First-principles data

With PBEsol, we obtain for the (001) face of Ba2CaS3 (barium calcium sulfide) (Immm) (13.0 Å thin film) an electron affinity of 1.60 eV.

Calculations on a free-standing 2D crystal of SbGaSe2Te (Pm) (thickness 1 layer) with HSE06+D3 (remark: doubtful) yield an electron affinity of 4.74 eV.

With LDA, we obtain for the (100) surface of SnGeTe2 (Fdd2) (10.8 Å film) an electron affinity of 4.63 eV.

With PBEsol, we obtain for a (010)-oriented film of FrLi2As (francium lithium arsenide) (film thickness ~14 Å, plane indexed on the ordered lattice, Ag replacing the outermost Li atoms) an electron affinity of 2.70 eV.

Calculations on the (110) face of RbBi2Br7 (rubidium bismuth bromide) (P-1) (12.7 Å thin film) with HISS yield an electron affinity of 3.03 eV.

Calculations on a sheet of WSSe (Pnma) (3 layers) with HISS yield an electron affinity of 3.69 eV.

Calculations on GaIn4AsSb4(11-20) surface (R3m) (6.7 Å thin film) with r2SCAN yield an electron affinity of 4.40 eV.

With HSE06, we obtain for Zn4CdS2Te3(010) surface (Cm) (4.2 Å thin film) an electron affinity of 2.87 eV.

Calculations on RbO4Br(100) surface (Pnma) (14.1 Å thin film) with r2SCAN yield an electron affinity of 3.05 eV.

Calculations on the point defect V_S^0 in a sheet of Hf3S3Se2Te (periodic cell with 36 atoms) with HSE06 (remark: doubtful) yield an electron affinity of 4.52 eV.

With HSEsol+SOC, we obtain for the (101) surface of BaZnTiSe4 (P4/nbm) (9.6 Å film) an electron affinity of 3.34 eV.

Calculations on the (010) face of Rb2CaSn2Se4 (rubidium calcium tin selenide) (C2/m) (4.2 Å thin film) with BEEF-vdW yield an electron affinity of 3.52 eV.

Calculations on a sheet of As2O3 (C2) (4 layers) with rev-vdW-DF2 yield an electron affinity of 2.43 eV.

Calculations on the (100) face of PbCdSnTe3 (lead cadmium tin telluride) (Imm2) (4.4 Å thin film) with HSEsol+SOC yield an electron affinity of 3.64 eV.

With r2SCAN, we obtain for the (100) surface of Ba2ZnAsSb (P21/m) (14.9 Å film) an electron affinity of 2.41 eV.

With SCAN, we obtain for a free-standing 2D crystal of PtHf2Se4Te2 (Cm) (thickness 1 layer) (remark: doubtful) an electron affinity of 4.52 eV.

Calculations on Al4InAs3Sb2(010) surface (Imm2) (8.4 Å thin film) with r2SCAN yield an electron affinity of 4.06 eV.

Calculations on CdTlSbCl6(11-20) surface (P312) (13.7 Å thin film) with PBEsol yield an electron affinity of 3.46 eV.

Calculations on the (010) face of PbCd2Se3 (lead cadmium selenide) (C2/c) (18.5 Å thin film) with LDA yield an electron affinity of 4.38 eV.

Calculations on a free-standing 2D crystal of Mo2SSe2Te (Cm) (number of layers: 2) with MGGAC (remark: doubtful) yield an electron affinity of 4.60 eV.

Calculations on the (100) surface of Tl2HSBr (P21/m) (6.0 Å film) with LDA yield an electron affinity of 3.03 eV.

With PBEsol+D3(BJ), we obtain for the (101) surface of CdO (I4/m) (10.4 Å film) an electron affinity of 4.87 eV.

Calculations on the point defect I_Cl in a sheet of HfS2Cl2 (1 of 12 replaced) with WC yield an electron affinity of 4.33 eV.

Calculations on a free-standing 2D crystal of LiH2N (C2/c) (thickness 1 layer) with MVS yield an electron affinity of 0.72 eV.